Calculated properties

At the PBEsol level, SrTiO$_{3}$ (perovskite, 8 f.u. cell, 4 Ba in place of Sr) (one quasi-random cell, (110) film at -2% biaxial strain, space group Ama2, pseudocubic axes a ≤ b, single domain at 0 K and fixed strain) (remark: the same calculation in r2SCAN+rVV10 missed its lab check; for one orientation of the dopants; seems to include a switch that may be irreversible; the cell is polar, so this may be a frozen ferroelectric's response; r2SCAN+rVV10 missed a lab check of how strain shifts anatase's soft mode; omits the quantum motion that keeps real SrTiO3 non-polar) shows a polarization induced by 1 MV/cm (normal to the film, in the softer sense) of 60.78 μC/cm² and an energy density stored at 1 MV/cm (normal to the film, in the softer sense) of 2.17 J/cm³.
According to rev-vdW-DF2, OC(O)CC(O)O/Pt(111) has a net Bader charge on the adsorbate of -0.90 e, a work function change on adsorption (one adsorbate per 1.29 nm²) of 1.10 eV and a highest harmonic wavenumber of the adsorbate of 1657 cm-1.
At the ωB97M-V/SMD//B3LYP-D4 level, aqueous Ta-O scission with HF as the etching species (TaO(OH)$_{2}$-OTaO(OH)$_{2}$ cluster for Ta$_{2}$O$_{5}$) (microsolvated by 4 extra waters, 1 mol/L etchant, metal binds the entering ligand first) (remark: this method missed its lab check; the vibrations don't confirm a saddle; the metal has fewer neighbors than in many solids, so may react far more easily than its film; the metal may hold too few waters; ωB97M-V's barriers on metals are below measured ones; forms with a further bridge, which can be much lower, were left out) shows a Gibbs energy barrier at 25 °C (largest rise from the reactants or any minimum reached first) of 66.3 kJ/mol and a log10 of the Eyring rate per bond in s⁻¹ (25 °C, 1 mol/L of etchant) of 1.2.
At the r2SCAN+rVV10 level, one Sc atom on free-standing monolayer 1H-MoSe2 with a vacancy of one Mo and three of its Se neighbours (cut from the upper face) (where it lands from below) shows a Bader charge of Sc of 1.56 e, a Hirshfeld moment of Sc of 0.02 μB, a shortest Sc-Se distance of 2.54 Å and a shortest Sc-Mo distance of 2.89 Å.